We ran WC on the (110) surface of Ba2ZnMoO6 [Fm-3m] (5.8 Å film) and found that its calculated direct gap Eg,dir is 2.322 eV.